Formula, Symmetry, Functional, Result
Rb4PoO, Cmcm, r2SCAN+rVV10, electron mass parallel to the c-axis 0.27 mₑ; b-axis electron effective mass 0.27 mₑ; electron effective mass along the a axis 0.30 mₑ
Na2ZnNiF6, P21/c, r2SCAN+U, b-axis electron effective mass 2.5 mₑ; electron effective mass along the a axis 3.2 mₑ; me* (⊥ ab) 12 mₑ
InGaSe3, P61, r2SCAN+rVV10, mn* parallel to the (001) plane 0.17 mₑ; electron mass parallel to the c-axis 0.19 mₑ
C14H8Cd3N10S6, P-1, r2SCAN+rVV10, electron effective mass in a direction tilted 14 degrees from the a axis 19 mₑ; electron effective mass at 5° from the normal to the ac plane 28 mₑ
UO2At, Cmcm, r2SCAN+rVV10, electron mass parallel to the c-axis 1.6 mₑ; b-axis electron effective mass 9.8 mₑ; electron effective mass along the a axis 16 mₑ
GaAlO3, R32, r2SCAN, mn* parallel to the (001) plane 0.33 mₑ; electron mass parallel to the c-axis 0.37 mₑ
GaTaO4, Cmmm, r2SCAN, electron mass parallel to the c-axis 0.43 mₑ; electron effective mass along the a axis 1.1 mₑ; b-axis electron effective mass 1.1 mₑ
Bi2NiSnO6, P21/c, r2SCAN+U, b-axis electron effective mass 1.1 mₑ; electron effective mass in a direction tilted 16 degrees from the a axis 2.1 mₑ; electron effective mass me* at 16° from the (001) normal 2.9 mₑ